{"compound": "hexagonal In2Cu3Au", "space_group": "P-6m2, No. 187", "method": "GGA-PBE", "electronic density of states near the Fermi level (within about 0.2 eV) [states/eV per atom]": 0.209}
{"compound": "cubic Al3Co", "space_group": "Pm-3m, No. 221", "method": "DFT-LDA", "electronic density of states near the Fermi level (within about 0.2 eV) [states/eV per atom]": 0.379, "mean Fermi speed [10⁵ m/s]": 5.530}
{"compound": "tetragonal RhLaSi3", "space_group": "I4mm, No. 107", "system": "applied [100]–[001] shear of +2.4%", "method": "r²SCAN", "electronic density of states near the Fermi level (within about 0.2 eV) [states/eV per atom]": 0.335, "strain energy [meV/atom]": 2.275, "τ_shear [GPa]": 1.703}
{"compound": "trigonal PtSnTe4", "space_group": "P-3m1, No. 164", "method": "rVV10", "electronic density of states near the Fermi level (within about 0.2 eV) [states/eV per atom]": 0.526}
{"compound": "orthorhombic CuSrOS", "space_group": "Pmmm, No. 47", "system": "in the CaCuOS lattice", "method": "DFT-LDA", "remark": "doubtful", "electronic density of states near the Fermi level (within about 0.2 eV) [states/eV per atom]": 0.271}
{"compound": "tetragonal HfTi2CN2", "space_group": "I4mm, No. 107", "system": "(001) biaxial strain, ε = +2.4%", "method": "revPBE", "electronic density of states near the Fermi level (within about 0.2 eV) [states/eV per atom]": 0.356}
{"compound": "rhombohedral TaS2", "space_group": "R-3m, No. 166", "method": "r²SCAN+rVV10", "electronic density of states near the Fermi level (within about 0.2 eV) [states/eV per atom]": 0.492, "mean Fermi speed [10⁵ m/s]": 5.363}
{"compound": "cubic HfN", "space_group": "Fm-3m, No. 225", "system": "in the NbN lattice", "method": "r²SCAN+SOC", "electronic density of states near the Fermi level (within about 0.2 eV) [states/eV per atom]": 0.267, "mean Fermi speed [10⁵ m/s]": 11.72}
{"compound": "monoclinic Cd4STe3", "space_group": "Pm, No. 6", "method": "revTPSS", "remark": "doubtful", "electronic density of states near the Fermi level (within about 0.2 eV) [states/eV per atom]": 0.018}
{"compound": "tetragonal Nb2CaPbO6", "space_group": "P4/mmm, No. 123", "method": "LDA (VWN)", "electronic density of states near the Fermi level (within about 0.2 eV) [states/eV per atom]": 0.334}
{"compound": "AgO", "space_group": "P42/mmc", "system": "-0.75% biaxial strain in the (001) plane", "method": "GGA-PBEsol", "electronic density of states near the Fermi level (within about 0.2 eV) [states/eV per atom]": 0.449, "mean Fermi speed [10⁵ m/s]": 3.549, "strain energy [meV/atom]": 0.668, "average in-plane stress (σxx + σyy)/2 (tensile > 0) [GPa]": -0.786}
{"compound": "tetragonal Pb4SnGe5", "space_group": "I-4, No. 82", "method": "GGA-PBEsol", "electronic density of states near the Fermi level (within about 0.2 eV) [states/eV per atom]": 0.129}
{"compound": "hexagonal SiC", "space_group": "P-6m2, No. 187", "method": "r²SCAN+rVV10", "electronic density of states near the Fermi level (within about 0.2 eV) [states/eV per atom]": 0.263, "mean Fermi speed [10⁵ m/s]": 11.40}
{"compound": "B2 AlRh", "method": "GGA-PBEsol", "electronic density of states near the Fermi level (within about 0.2 eV) [states/eV per atom]": 0.259, "mean Fermi speed [10⁵ m/s]": 5.243, "Hill shear modulus [GPa]": 100.2, "Young's modulus E in the Hill approximation [GPa]": 260.0, "second-order elastic constant C11 [GPa]": 315.1, "second-order elastic constant C12 [GPa]": 162.0}
{"compound": "Ag2Cd", "space_group": "I4/mmm", "system": "+0.75% biaxial strain in the (001) plane", "method": "WC", "electronic density of states near the Fermi level (within about 0.2 eV) [states/eV per atom]": 0.286}
{"compound": "cubic PbRuFe2", "space_group": "Fm-3m, No. 225", "method": "AM05", "electronic density of states near the Fermi level (within about 0.2 eV) [states/eV per atom]": 1.172, "mean Fermi speed [10⁵ m/s]": 2.918, "spin polarization near the Fermi level [%]": -52.53, "maximum site-projected spin moment [μ_B]": 2.379}
{"compound": "HfCoSi", "space_group": "F-43m", "system": "-1.5% biaxial strain in the (110) plane", "method": "GGA-PBEsol", "electronic density of states near the Fermi level (within about 0.2 eV) [states/eV per atom]": 1.484, "mean Fermi speed [10⁵ m/s]": 1.689, "spin polarization near the Fermi level [%]": -20.43, "maximum site-projected spin moment [μ_B]": 0.368, "strain energy [meV/atom]": 5.224, "average in-plane stress (σxx + σyy)/2 (tensile > 0) [GPa]": -3.518}
{"compound": "ZnY6Ag", "space_group": "P-6m2", "system": "on the lattice of MgY6Ag", "method": "RPBE", "electronic density of states near the Fermi level (within about 0.2 eV) [states/eV per atom]": 1.341}
{"compound": "monoclinic Co2FeTe4", "space_group": "C2/m, No. 12", "method": "SCAN", "electronic density of states near the Fermi level (within about 0.2 eV) [states/eV per atom]": 0.393, "spin polarization near the Fermi level [%]": 28.48, "maximum site-projected spin moment [μ_B]": 1.874}
{"compound": "cubic MoInCsS4", "space_group": "F-43m, No. 216", "system": "in the CsLiMoS4 lattice", "method": "GGA-PBEsol", "electronic density of states near the Fermi level (within about 0.2 eV) [states/eV per atom]": 0.716}
{"compound": "CoRh", "space_group": "P4/mmm", "system": "at 12 GPa", "method": "GGA-PBE", "electronic density of states near the Fermi level (within about 0.2 eV) [states/eV per atom]": 1.174, "spin polarization near the Fermi level [%]": -28.74, "maximum site-projected spin moment [μ_B]": 1.792}
{"compound": "tetragonal Ti2Sr2P2OF2", "space_group": "I4/mmm, No. 139", "method": "LDA+SOC", "electronic density of states near the Fermi level (within about 0.2 eV) [states/eV per atom]": 0.436}
{"compound": "tetragonal NbZrPb2O6", "space_group": "P4/mmm, No. 123", "system": "-1.5% [110] uniaxial strain", "method": "GGA-PBE", "electronic density of states near the Fermi level (within about 0.2 eV) [states/eV per atom]": 0.323}
{"compound": "rhombohedral CoPtSi4", "space_group": "R-3m, No. 166", "method": "RPBE", "electronic density of states near the Fermi level (within about 0.2 eV) [states/eV per atom]": 0.187}